First-principles data

## isolated slab with 6 metal-atom layers built from bulk ferroelectric Pca21 HfO2 in the (100) orientation, 1 Ba_Hf (top cation layer) + 1 V_O per 1×2 cell, cell area 51 Å², clean slab, polar axis ∥ [001]
PBEsol on r2SCAN+rVV10 geometries results
remark: not checked against measurements; the doped film is only metastable
E_sol per Ba (rocksalt BaO → monoclinic HfO2): -1.309 eV per Ba
change in the vacuum level difference across the slab relative to the undoped slab (surface closer to the dopants minus surface farther away): -1.87 eV